First-principles data

ScInSnAl (Pmmm) by TM (remark: doubtful) -> ⟨vF⟩ 6.033 10⁵ m/s
CaSn2As (P4/mmm) by r2SCAN meta-GGA (remark: doubtful) -> ⟨vF⟩ 8.287 10⁵ m/s
Pt2AuAl (P4/mmm), on the lattice of Pt2CuAl by r2SCAN meta-GGA (remark: doubtful) -> ⟨vF⟩ 4.047 10⁵ m/s
ordered W0.5Mo0.5Pt (Pmmm), on the lattice of WMoRh2 by LDA (VWN) (remark: doubtful) -> ⟨vF⟩ 3.459 10⁵ m/s
L12 CrPt3, +1.5% biaxial strain in the (001) plane, other dimensions held by LAK (remark: doubtful) -> ⟨vF⟩ 2.889 10⁵ m/s
MgCd2Sn (P4/mmm) by DFT (PBEsol) (remark: doubtful) -> ⟨vF⟩ 11.07 10⁵ m/s
Ag3In (P-6m2) by r2SCAN meta-GGA (remark: doubtful) -> ⟨vF⟩ 11.64 10⁵ m/s
scandium polonide (ScPo) (P6_3/mmc) by optB88-vdW (remark: doubtful) -> ⟨vF⟩ 2.166 10⁵ m/s
AuAg (Pmmn) by r2SCAN+D3(BJ) (remark: doubtful) -> ⟨vF⟩ 11.04 10⁵ m/s
ZnSn (C2/m) by WC (remark: doubtful) -> ⟨vF⟩ 13.32 10⁵ m/s
RhPtZnGa (Pmmm) by BLYP (remark: doubtful) -> ⟨vF⟩ 5.593 10⁵ m/s
PdNiAuIn (Pmmm), -3% biaxial strain in the (001) plane by WC (remark: doubtful) -> ⟨vF⟩ 4.280 10⁵ m/s
Y2NiGa (P4/mmm) by rMS-RPBEl (remark: doubtful) -> ⟨vF⟩ 3.870 10⁵ m/s
ordered W0.75Mo0.25 (Fm-3m) by HISS -> ⟨vF⟩ 6.780 10⁵ m/s
Al2In (C2/m) by r2SCAN meta-GGA (remark: doubtful) -> ⟨vF⟩ 14.08 10⁵ m/s
VAgSi2 (P4/mmm) by DFT (PBEsol) (remark: doubtful) -> ⟨vF⟩ 3.388 10⁵ m/s
Pd3Rh (Pm-3m) by rev-vdW-DF2 (remark: doubtful) -> ⟨vF⟩ 2.561 10⁵ m/s
hexagonal close-packed elemental tin by WC (remark: doubtful) -> ⟨vF⟩ 12.66 10⁵ m/s
AgIn (P4/nmm) by WC (remark: doubtful) -> ⟨vF⟩ 10.36 10⁵ m/s
CaPtAs (P-6m2) by DFT (PBEsol) (remark: doubtful) -> ⟨vF⟩ 6.259 10⁵ m/s
PdCd (Pm-3m) by AM05 (remark: doubtful) -> ⟨vF⟩ 7.998 10⁵ m/s
Ag (R-3m) by DFT (PBEsol) (remark: doubtful) -> ⟨vF⟩ 13.01 10⁵ m/s
trititanium aluminide (Ti3Al) (Pm-3m), on the lattice of Ti3In by DFT-LDA (remark: doubtful) -> ⟨vF⟩ 1.689 10⁵ m/s
SrYAg2 (P4/mmm) by HSEsol -> ⟨vF⟩ 5.464 10⁵ m/s